Compound; Space group; System; Theory; Remark; Result
EtSH adsorbed on bare β-Si3N4(10-10); -; not dissociated, surface concentration 0.76E14 cm-2; r2SCAN+rVV10; -; "shortest bond from adsorbate S to surface Si 2.29 Å; largest change in S–C bond distance upon adsorption 0.035 Å"
Ir(CH2CHCH2)(CO)3 adsorbed on the Ir(211) surface precovered with 2.2 × 10^14 CH2CHCH2/cm²; -; surface cell area 1.82 nm²; r2SCAN+rVV10//rev-vdW-DF2; "the same calculation in rev-vdW-DF2 missed its lab check on clean surfaces; it may split as it lands"; surface binding energy of the adsorbate, E_b (negative if bound) -3.95 eV
corundum (Al2O3); -; C_O center, μ_tot(q = +1) = 1 μB, μ_tot(q = 0) = 2 μB; r2SCAN meta-GGA; "one charge is never the lowest (negative U); a lower electronic state was found; one vibration describes it poorly; from an extrapolated curve; such barriers missed their lab check, and real ones can be far lower"; classical e⁻ capture barrier (CCD curve crossing, q_initial = +1) 0.02 eV
Mo; Im-3m, No. 229; cleavage through a sheet of Mg on Mo sites in the (100) plane, Γ_Mg = 2.52 nm⁻² (1 per 4 primitive 2D cells), cell charge q = 0, cleaved between atomic planes spaced by 1.58 Å; RPBE on rescaled r2SCAN geometries; "not checked against measurements; may be of another magnetic state"; "rigid ΔW_sep per Mg atom (doped minus pure crystal) -2.12 eV; maximum traction under rigid separation (estimated at the r2SCAN peak-traction opening) 33.1 GPa; relative change in maximum cleavage stress with respect to the pristine crystal, estimated at the separation where the r²SCAN traction peaks -10.9 %"